How well do first-principles methods describe Mn5(SO4)(OH)8 (P-1)?

Density
- calculated, r2SCAN+U: 3.24 g/cm³
- expt.: 3.199 g/cm³ (triclinic, X-ray density from cell, X-ray diffraction)